{"formula": "spinel magnesium scandium selenide", "case": "N substituting for Se, in the growth limit that most favours this defect", "xc": "r2SCAN with HSE06 band edges", "E_form (EF at midgap) [eV]": 1.62}
{"formula": "(10-11) MoO6Sc3 surface", "sg": "R-3", "case": "terminated by a half layer of Mo over O", "xc": "r2SCAN+U", "surface relaxation Δz of the outer Mo atoms (relative to the slab center, outward positive) [angstrom]": 0.07}
{"formula": "FInSe", "sg": "C2/m", "xc": "DFT-HSE06", "calculated bandgap in the monolayer limit [eV]": 2.76}
{"formula": "holmium tantalate", "sg": "C2/c", "case": "W substituting for Ta", "xc": "DD-RSH-CAM", "remark": "4f levels left out", "donor level (+/0) above Ev [eV]": 4.22, "donor level (+/0) below Ec [eV]": 2.76, "acceptor level (0/-) above Ev [eV]": 5.05, "acceptor level (0/-) below Ec [eV]": 1.93, "transition level (-/3-) above Ev [eV]": 6.44, "transition level (-/3-) below Ec [eV]": 0.54}
{"formula": "(10-10) AsSc2Se surface", "sg": "P63/mmc", "case": "terminated by Se (out of Sc2Se) over 2 Sc (out of Sc2Se) and 2 As", "xc": "DFT-r2SCAN", "surface relaxation Δz of the outer Se atoms (relative to the slab center, outward positive) [angstrom]": -0.15}
{"formula": "(111) Ba2CaO6Re surface", "sg": "P-1", "case": "terminated by a half layer of Ca over Ba", "xc": "DFT-r2SCAN", "E_surf [J/m^2]": 1.09}
{"formula": "(001) Ga2O14P4Sr surface", "sg": "P-1", "case": "terminated by a half layer of Ga over O, from the bulk band edges", "xc": "DFT-r2SCAN", "E_vac − E_VBM [eV]": 8.16}
{"formula": "Sr2Ir", "sg": "Fm-3m", "case": "(111) surface, ending in Sr over Ir", "xc": "DFT-r2SCAN", "E_surf [J/m^2]": 0.54}
{"formula": "(0001) calcium stannate surface", "sg": "R-3", "case": "terminated by Ca over 3 O", "xc": "DFT-r2SCAN", "isotropic part of the surface stress tensor (positive for tension) [N/m]": -0.1}
{"formula": "o-hafnium oxide", "sg": "Pca21", "case": "defect pair of Mg substituting for Hf and Zr substituting for Hf", "xc": "DFT-HSE06", "E_bind ((Mg_Hf–Zr_Hf)′′ from Mg_Hf′′ + Zr_Hf^{×}, energy cost of separating the pair) [eV]": 0.04}
{"formula": "ScTaO4", "sg": "Pnc2", "case": "Sc on Ta's site", "xc": "r2SCAN with HSE06 band edges", "emission FWHM at 300 K for electron capture in charge state -1 [eV]": 0.67}
{"formula": "S12Sn5Sr3", "sg": "Ia-3d", "case": "neutral Sr monovacancy, Sr-rich regime", "xc": "r2SCAN+rVV10", "defect formation energy without geometry optimisation [eV]": 6.30, "net moment change [μB]": 0.0}